r2SCAN gives Mg4In3 (space group P63/m, no. 176) an interband ε2 (0.5 eV) of 262, an interband ε2 (0.75 eV) of 140, an interband ε2 (1 eV) of 72, an interband ε2 (1.25 eV) of 51, an interband ε2 (1.5 eV) of 31 and an interband ε2 (2 eV) of 14.
r²SCAN+rVV10 gives C2H5ClN6PbS (space group P21/c, no. 14) an electron mass within layers of 2.9 m_e, an electron density of states mass of 4.7 m_e, an effective density of conduction states at 300 K of 2.6e+20 per cm³, a distance to the next conduction band of 0.00 eV, a hole mass of 4.2 m_e and a hole mass within layers of 3.1 m_e.
r2SCAN gives Y2Ag2US6 (space group C2/m) a magnetic moment of 0.18 μB/atom.
r2SCAN predicts that W2RhIr (space group Pmm2, no. 25) has a permittivity at 633 nm (ε1) of 6.1 and a permittivity at 633 nm (ε2) of 20.
r2SCAN predicts that Pd5InSe (space group P4/mmm, no. 123) has an electrons per atom (filled shells, Pd 4d) of 9.3, a band centre from the Fermi level (filled shells, Pd 4d) of -3.03 eV, an electrons per atom (filled shells, In 5s) of 1.1, a band centre from the Fermi level (filled shells, In 5s) of -6.40 eV, an electrons per atom (filled shells, In 5p) of 1.9 and a band centre from the Fermi level (filled shells, In 5p) of -3.98 eV.
r²SCAN+rVV10 gives Tl2InCl3 (space group Cmcm, no. 63) a mean Bader charge (Tl) of 0.71 e, a mean Bader charge (In) of 0.75 e and a mean Bader charge (Cl) of -0.73 e.
r2SCAN gives MgZrZn11 (space group C2/m, no. 12) a states at the Fermi level per eV per atom of its element (Zr 4d) of 1.26 and a states at the Fermi level per eV per atom of its element (Zn 3d) of 0.006.
r2SCAN predicts that HfNbSi2P2 (space group P4mm, no. 99) has an electrons per atom (filled shells, Hf 5d) of 3.2, a band centre from the Fermi level (filled shells, Hf 5d) of -3.10 eV, an electrons per atom (filled shells, Nb 4d) of 4.3, a band centre from the Fermi level (filled shells, Nb 4d) of -3.10 eV, an electrons per atom (filled shells, Si 3p) of 2.8 and an electrons per atom (filled shells, P 3p) of 3.5.